DFT results

Compound	Space group	System	measured	Functional	Result
corundum (Al2O3)	-	calcium–copper complex (Ca_{Al}–Cu_{i})	-	DFT-HSE06	pairing energy (Ca_{Al}^{0} + Cu_{i}^{2+} ⇌ (Ca_{Al}-Cu_{i})^{2+}, isolated defects minus complex) 1.20 eV; pairing energy (Ca_{Al}^{-} + Cu_{i}^{2+} ⇌ (Ca_{Al}-Cu_{i})^{+}, isolated defects minus complex) 1.01 eV; pairing energy (Ca_{Al}^{-} + Cu_{i}^{+} ⇌ (Ca_{Al}-Cu_{i})^{0}, isolated defects minus complex) 0.68 eV
SrRuO3 (100) surface	#8	Ru-terminated, with Sr beneath	SrRuO3 (Pnma): work function 5.3 eV	DFT-r2SCAN	work function Φ 3.87 eV
Y2OS2	#14	sulfur-site chlorine, at (0.18, 0.63, 0.58), Wyckoff 4e, for the growth condition that minimizes the defect's E_f	-	r2SCAN with HSE06 band edges	defect formation energy at mid-gap -0.51 eV
BaGa2As2 (100) surface	#14	Ba-terminated, with As beneath	-	r2SCAN+rVV10	shift of the outer Ba atoms toward the vacuum, relative to the slab midplane -0.45 Å